naldrettite (Pd2Sb) | HSE | formation energy -0.7 eV/atom